First-principles data

We ran RPBE on r2SCAN geometries on substitutional Sn on the Ti site in amorphous Ti₄₇N₃₃O₂₀ (average over sites) (remark: not checked against measurements; a learned potential made the glass) and found that its substitutional energy with respect to bulk tin and bulk titanium is 5.10 eV.
When substitutional H on a top-layer site of the ferromagnetic Co(0001) surface (side-of-vacancy site for H, vacancy formation energy included) is calculated with r2SCAN+rVV10 on rescaled rev-vdW-DF2 geometries (remark: the same calculation in rev-vdW-DF2 missed its lab check on pure metals; metastable, as the impurity lies lower away from the site), the energy to substitute H for Co, with H from ½ H₂(g) and Co returned to ferromagnetic Co(s) is 0.93 eV and the segregation energy relative to the equivalent site 4.0 Å below the surface (negative if this site is favored) is -1.03 eV.
We ran rev-vdW-DF2 on a single Nb impurity on a lattice site in the uppermost plane of the stepped (211) surface of Rh (remark: this method missed its lab check on pure metals) and found that its Nb-for-Rh substitution energy vs. solid niobium and rhodium is -1.38 eV and its segregation energy relative to the equivalent site 4.5 Å below the surface (negative if this site is favored) is 0.28 eV.
When Mg on Ti's site in amorphous TiB2 (mean over sites) is calculated with r2SCAN meta-GGA (remark: not checked against measurements; a learned potential made the glass), the substitutional energy with respect to bulk magnesium and bulk titanium is 2.12 eV.
When Hf in place of one Mo atom 2.3 Å below the Mo/Si-terminated tetragonal MoSi2(110) surface is calculated with r2SCAN+rVV10 on rescaled rev-vdW-DF2 geometries (remark: the same calculation in rev-vdW-DF2 missed its lab check on pure metals), the Hf-for-Mo substitution energy vs. solid hafnium and molybdenum is 1.02 eV and the segregation energy relative to the equivalent site 4.6 Å below the surface (negative if this site is favored) is -0.14 eV.
When Zr in place of one Co atom 0.2 Å below the Al/Co-terminated CoAl(110) surface is calculated with RPBE on rescaled rev-vdW-DF2 geometries (remark: the same calculation in rev-vdW-DF2 missed its lab check on pure metals), the formation energy of substitutional Zr on the Co site, referenced to solid Zr and ferromagnetic solid Co is 0.46 eV and the segregation energy relative to the equivalent site 4.1 Å below the surface (negative if this site is favored) is -2.11 eV.
We ran r2SCAN+rVV10 on rescaled rev-vdW-DF2 geometries on Pd in place of one Sc atom in the top plane of the Sc-terminated ScSi(010) surface (axes c < a < b) (remark: the same calculation in rev-vdW-DF2 missed its lab check on pure metals) and found that its Pd-for-Sc substitution energy vs. solid palladium and scandium is 0.99 eV and its segregation energy relative to the equivalent site 4.8 Å below the surface (negative if this site is favored) is -0.72 eV.
We ran RPBE on rescaled rev-vdW-DF2 geometries on substitutional Zr at a site 2.4 Å below the Al(111) surface (remark: the same calculation in rev-vdW-DF2 missed its lab check on pure metals) and found that its Zr-for-Al substitution energy vs. solid zirconium and aluminum is -1.06 eV and its segregation energy relative to the equivalent site 4.7 Å below the surface (negative if this site is favored) is 0.25 eV.
We ran r2SCAN+rVV10 on rescaled rev-vdW-DF2 geometries on hafnium incorporated substitutionally at one lattice site 4.0 Å into ferromagnetic nickel from its (111) surface (remark: the same calculation in rev-vdW-DF2 missed its lab check on pure metals) and found that its formation energy of substitutional Hf on the Ni site, referenced to solid Hf and ferromagnetic solid Ni is -0.78 eV.
We ran RPBE on r2SCAN geometries on substitutional B on the Ta site in amorphous Ni₅₀Ta₅₀ (average over sites) (remark: not checked against measurements; a learned potential made the glass; only 2 sites gave a value) and found that its substitutional energy with respect to bulk boron and bulk tantalum is 0.17 eV.
When Mo_Co in CoSi₂(110) (top surface layer, Co/Si-terminated) is calculated with r2SCAN+rVV10 on rescaled rev-vdW-DF2 geometries (remark: the same calculation in rev-vdW-DF2 missed its lab check on pure metals), the formation energy of substitutional Mo on the Co site, referenced to solid Mo and ferromagnetic solid Co is 1.18 eV.
We ran RPBE on r2SCAN geometries on substitutional P on the Ru site in amorphous Ru₈₀P₂₀ (average over sites) (remark: not checked against measurements; a learned potential made the glass) and found that its substitutional energy with respect to bulk phosphorus and bulk ruthenium is -0.72 eV.
When Sc substituting for one Si atom at a depth of 2.8 Å in Si/Ti-terminated C54-TiSi₂(131) (crystal axes a, b, c in order of increasing length) is calculated with rev-vdW-DF2 (remark: this method missed its lab check on pure metals), the Sc-for-Si substitution energy vs. solid scandium and silicon is 0.88 eV and the segregation energy relative to the equivalent site 4.6 Å below the surface (negative if this site is favored) is -0.08 eV.
When substitutional Be on the Ru site in amorphous Ru₅₀Ti₅₀ (average over sites) is calculated with PBEsol on r2SCAN geometries (remark: not checked against measurements; a learned potential made the glass), the substitutional energy with respect to bulk beryllium and bulk ruthenium is 0.17 eV.
We ran BEEF-vdW on rescaled rev-vdW-DF2 geometries on Ni/Si-terminated NiSi(010) with one Si atom 1.6 Å below the surface replaced by Sn (unit cell with b < a < c) (remark: the same calculation in rev-vdW-DF2 missed its lab check on pure metals; metastable, as a structure with a displaced host atom lies lower) and found that its substitutional defect formation energy with chemical potentials from solid α-Sn and solid Si is 1.32 eV and its segregation energy relative to the equivalent site 5.0 Å below the surface (negative if this site is favored) is -0.07 eV.
When S_Si in Ti₅Si₃(0001) (top surface layer, Si/Ti-terminated) is calculated with RPBE on rescaled rev-vdW-DF2 geometries (remark: the same calculation in rev-vdW-DF2 missed its lab check on pure metals), the energy to replace one silicon atom with sulfur, using gaseous H₂S minus H₂ as the source and solid silicon as the sink is -1.62 eV.
We ran rev-vdW-DF2 on Pd on one N site 2.1 Å below the TiN(100) surface (remark: this method missed its lab check on pure metals) and found that its E_sub(Pd_N), references solid Pd and gaseous NH₃ − 3/2 H₂ is 6.17 eV and its segregation energy relative to the equivalent site 4.3 Å below the surface (negative if this site is favored) is -0.09 eV.
We ran rev-vdW-DF2 on the NiAl(100) slab with one In atom substituted at the Ni site 4.3 Å below its Al-terminated surface (remark: this method missed its lab check on pure metals; the clean slab may be magnetic) and found that its substitution energy ΔE_sub (In source: InH₃ gas minus 3/2 H₂, Ni sink: bulk ferromagnetic Ni) is 1.05 eV.
When substitutional Ni replacing one N atom in the outermost plane of the N-terminated ε-TaN(101̄1) surface is calculated with rev-vdW-DF2 (remark: this method missed its lab check on pure metals), the substitution energy (Ni taken from ferromagnetic solid Ni, N returned to gaseous NH3 minus 3/2 H2) is 2.22 eV and the segregation energy relative to the equivalent site 4.8 Å below the surface (negative if this site is favored) is -3.38 eV.
When substitutional Sc on the Rh site 0.8 Å below the Si-terminated (011) surface of MnP-type RhSi (unit cell with b < a < c, Sc leaves the site during geometry optimization) is calculated with r2SCAN+rVV10 on rescaled rev-vdW-DF2 geometries (remark: the same calculation in rev-vdW-DF2 missed its lab check on pure metals), the Sc-for-Rh substitution energy vs. solid scandium and rhodium is 0.62 eV and the segregation energy relative to the equivalent site 3.3 Å below the surface (negative if this site is favored) is -0.40 eV.
When Ti on Zr's site in amorphous Ru50Zr50 (mean over sites) is calculated with RPBE on r2SCAN geometries (remark: not checked against measurements; a learned potential made the glass; only 1 site gave a value), the substitutional energy with respect to bulk titanium and bulk zirconium is 0.25 eV.
We ran PBEsol on r2SCAN geometries on substitutional Ge on the Ru site in amorphous Ru₈₀P₂₀ (average over sites) (remark: not checked against measurements; a learned potential made the glass) and found that its substitutional energy with respect to bulk germanium and bulk ruthenium is -0.55 eV.
When Nb in place of one Si atom in the top plane of the Si-terminated PtSi(011) surface (axes b < a < c) is calculated with rev-vdW-DF2 (remark: this method missed its lab check on pure metals; magnetic, but relaxed without spin), the Nb-for-Si substitution energy vs. solid niobium and silicon is 2.14 eV and the segregation energy relative to the equivalent site 5.1 Å below the surface (negative if this site is favored) is 0.26 eV.
When substitutional Ti on the Ru site in amorphous Ru₄₆W₂₈N₂₆ (average over sites) is calculated with PBEsol on r2SCAN geometries (remark: not checked against measurements; a learned potential made the glass; only 2 sites gave a value), the substitutional energy with respect to bulk titanium and bulk ruthenium is -1.97 eV.